Simulation summary

NiSi2 (space group Fm-3m), (110) surface, 3.8 Å film by DFT (LDA) → N(E) within ~0.2 eV of EF 0.343 states/eV per atom
MoP (space group P-6m2), (11-20) surface, 4.8 Å film by DFT-PBEsol (remark: doubtful) → N(E) within ~0.2 eV of EF 0.401 states/eV per atom
alpha-MoSi2 (space group I4/mmm), (001) surface, 3.9 Å film by DFT (LDA) → N(E) within ~0.2 eV of EF 1.151 states/eV per atom
intermetallic Cu3Sn (space group No. 194), (0001) slab, thickness t = 4.3 Å by BLYP → N(E) within ~0.2 eV of EF 0.455 states/eV per atom